First-principles data

* TmPd4Al (I4/mmm), element: Al: r²SCAN average screening contribution to the Al 2p3/2 shift 0.36 eV